{"compound": "inward transport of N at the Si-terminated C49-TiSi₂(021) surface", "system": "axes a < c < b, 1.2 N atoms/nm², from its most stable site on the surface to that up to 2.37 Å deep", "method": "rev-vdW-DF2 + harmonic transition-state theory", "remark": "not checked against measurements; the real surface would probably be partly covered by its own adatoms", "log₁₀[k(200 °C)/s⁻¹]": -13.5, "log₁₀[k(300 °C)/s⁻¹]": -8.9, "log₁₀[k(400 °C)/s⁻¹]": -5.7}
{"compound": "gallium zinc oxide (amorphous, 1 Ga per 5 Zn)", "system": "O atom (of a hydroxyl; neighbours Zn at 2.01 Å (which has 4 O), Zn at 2.01 Å (4 O), Zn at 2.04 Å (4 O); H at 0.977 Å; 0.98 Å from the defect) at interstitial H (charge +1; as a hydroxyl; nearest metals Zn at 2.4 Å, Zn at 2.5 Å, Zn at 2.6 Å, Zn at 2.6 Å and Ga at 2.8 Å)", "method": "r2SCAN", "remark": "not checked against measurements; a learned potential made the glass; without the cell's charged background, about 0.2 eV higher per unit of positive charge; with the core hole its sign may differ", "O 1s binding energy shift in the initial-state approximation, relative to the O mean in the pristine film [eV]": 0.83, "initial-state O 1s core-level binding energy shift relative to the same atom in the defect-free structure [eV]": 1.13}
{"compound": "GaN (wurtzite), Zn content 37.5% and Mo content 12.5% of cation sites", "system": "cell relaxed to zero stress, single Ga₂₄Zn₁₈Mo₆N₄₈ SQS, lowest-energy polarization inversion path found with no imposed uniformity, 48 f.u.", "method": "r2SCAN", "remark": "not checked against measurements; a structure wasn't relaxed in its final electronic state; a structure has almost no gap, so the k-mesh may be too coarse; sensitive to the k-mesh or electronic state", "energy barrier for polarization reversal [meV per formula unit]": 75.6}
{"compound": "O adatom on the Rh(211) surface with an initial C areal density of 7.5 nm⁻²", "system": "surface cell area 1.07 nm²", "method": "rev-vdW-DF2", "remark": "the surface itself rearranges; the search may have missed a lower arrangement of the layer; may include a further rebuilding of the surface", "total net Bader charge summed over the adsorbate atoms [e]": -0.78, "work function change upon adsorption, ΔΦ [eV]": 0.17, "largest harmonic frequency of the adsorbed species [cm⁻¹]": 505}
{"compound": "ferroelectric orthorhombic hafnium dioxide", "system": "zirconium-titanium pair (ZrHf–TiHf), charge -1, spin 1/2, about C1 symmetry, nucleus: Zr with 7 O at 2.04 to 2.30 Å, part of the defect, 3.73 Å from the atom with the most spin", "method": "r2SCAN on HSE06 geometries", "remark": "hardly checked against measurements for such a metal; the isotropic part is numerically unsure by about 3 MHz; the electron may be partly the host's own; the isotropic part lacks core polarization; in a test radical the isotropic part was over 25% off the all-electron value", "a_iso(⁹¹Zr) [MHz]": 2.50}
{"compound": "the reaction SiHC(CH3)(NCH3)2* → SiC(CH3)(NCH3)2* + H* on Ni/Si-terminated NiSi(010) (axes b < a < c)", "method": "harmonic transition-state theory on rev-vdW-DF2", "remark": "this method missed its lab check on barriers; the surface itself rearranges", "200 °C forward rate constant, log10(k/s⁻¹)": 8.2, "300 °C forward rate constant, log10(k/s⁻¹)": 9.0, "400 °C forward rate constant, log10(k/s⁻¹)": 9.6}
{"compound": "Cl diffusion along the coincidence interface between Cu (111) and the O-terminated (0001) face of α-quartz SiO₂", "system": "surface cell ratio 4:1, misorientation 0°, ε1 = 2.8% and ε2 = 2.8% in SiO₂", "method": "PBEsol", "remark": "the same calculation in r2SCAN missed its lab check; an idealized interface", "Q = E_f + Em along [-101] (E_f = 0 if no defect must form) [eV]": 1.67, "Q = E_f + Em along [1-21] (E_f = 0 if no defect must form) [eV]": 1.67}
{"compound": "reaction MoH2Cp2* → MoH2(Cp)* + (Cp)* on Mo(111)", "method": "harmonic transition-state theory on r2SCAN+rVV10//rev-vdW-DF2", "remark": "the same calculation in rev-vdW-DF2 missed its lab check on barriers; an adsorbate's ring lies on the surface, and has nearly left its metal; the barrier may be far too high, as the path may not begin at the reactant's lowest pose; it probably has a faster way to split; no saddle, as the path falls straight to the products", "200 °C forward rate constant, log10(k/s⁻¹)": -1.1, "300 °C forward rate constant, log10(k/s⁻¹)": 1.5, "400 °C forward rate constant, log10(k/s⁻¹)": 3.3}
{"compound": "NiCl₂(10-14)", "system": "ligand transfer Cl* + HBr → Br* + HCl, which hands Br to a top Ni atom (originally bonded to 5 Cl), 1.44 nm² surface cell", "method": "RPBE//r2SCAN+rVV10", "remark": "not checked against measurements", "E_ads of the reactant prior to reaction (more negative = stronger binding) [eV]": 0.05, "energy of the separated products relative to the separated reactants [eV]": -0.09, "reaction energy from the separated reactants to the adsorbed products, before desorption [eV]": 1.10}
{"compound": "4H-SiC(0001) with a monolayer of H (one on each outermost Si atom)", "system": "etch step (*C)3Si(OH) + H2O(g) → (*C)2Si(OH)2 + *CH (H2O breaking the Si-C back bond), 0.98 nm² surface cell", "method": "r2SCAN+rVV10", "remark": "not checked against measurements; on the hexagonally stacked one of this polytype's two terraces", "E_ads = E(surface + reactant) − E(surface) − E(reactant) [eV]": -0.39, "product energy minus the sum of the isolated reactant energies [eV]": 1.33}
{"compound": "beta-silicon nitride", "system": "oxygen-oxygen pair (Oᵢ–O_N), 3-fold Si-coordinated N site, mean distance 1.73 Å, total magnetic moment 1 μB for q = 0 and 0 μB for q = -1", "method": "HISS", "remark": "from an extrapolated curve; such barriers missed their lab check, and real ones can be far lower", "nonradiative electron capture barrier in the Marcus approximation, charge state 0 before capture [eV]": 1.66, "classical activation energy for hole capture at charge -1, from the CC diagram [eV]": 0.00, "Marcus-theory energy barrier to hole capture, initial charge -1 [eV]": 0.00}
{"compound": "ZrSiO4", "space_group": "I41/amd", "system": "vacancy of O, charge +1, spin 1/2, about Cs symmetry, nucleus: Zr with 7 O at 2.03 to 2.27 Å, 3.78 Å from the atom with the most spin", "method": "r2SCAN on HSE06 geometries", "remark": "this charge is never the stable one; the isotropic part is numerically unsure by about 3 MHz; the isotropic part lacks core polarization; in a test radical the isotropic part was over 25% off the all-electron value", "a_iso(⁹¹Zr) [MHz]": -9.14}
{"compound": "AlN (aluminum nitride)", "system": "antimony substituting for nitrogen (SbN), μ_tot(q = +5) = 1 μB, μ_tot(q = +4) = 0 μB, q = +4 in a metastable atomic configuration", "method": "DD-r2SCAN", "remark": "one charge is never the lowest (negative U); the spin is unsure; an unsure charge correction; such values missed their lab check", "E_rel (q = +5, from the q = +4 geometry) [eV]": 1.29, "E_rel (q = +4, from the q = +5 geometry) [eV]": 1.27}
{"compound": "I elimination from cyclo[C(CH₃)(SiI₂)CHCHCHCH]* to cyclo[C(CH₃)(SiI)CHCHCHCH]* + I* on HfSi(210) with Si termination (axes b < c < a)", "method": "harmonic transition-state theory on r2SCAN+rVV10//rev-vdW-DF2", "remark": "the same calculation in rev-vdW-DF2 missed its lab check on barriers", "200 °C forward rate constant, log10(k/s⁻¹)": 12.1, "300 °C forward rate constant, log10(k/s⁻¹)": 12.4, "400 °C forward rate constant, log10(k/s⁻¹)": 12.5, "common logarithm of the rate constant of the back reaction in s⁻¹ per site, at 300 °C and unit coverages": 9.1}
{"compound": "Ni₃Sn₄", "space_group": "No. 12", "system": "(111) single crystal, transport along [1-10], fully diffuse surface scattering (p = 0)", "method": "r2SCAN + a Boltzmann size-effect model", "remark": "not checked against measurements; its bulk resistivity comes from a calculation that missed its lab check", "thin-film resistivity at 295 K and 5 nm thickness [μΩ-cm]": 44.4, "thin-film resistivity at 295 K and 10 nm thickness [μΩ-cm]": 31.7, "thin-film resistivity at 295 K and 20 nm thickness [μΩ-cm]": 25.1}
{"compound": "amorphous indium gallium zinc oxide with an atomic ratio of In:Ga:Zn = 2:3:1", "system": "In atom (bonded to 5 O; 3.93 Å from the defect) at interstitial H (charge -1; as a hydroxyl; nearest metals Ga at 2.4 Å, Ga at 2.5 Å, In at 2.6 Å, Ga at 2.8 Å and In at 3.2 Å)", "method": "LAK on r2SCAN geometries", "remark": "such values missed their lab check, which had only other elements; a learned potential made the glass; the structure isn't a minimum in HSE06; metals trap two of the electrons, and in HSE06 such forms are almost never as stable as charge +1", "¹¹⁵In quadrupolar coupling constant C_Q [MHz]": -209}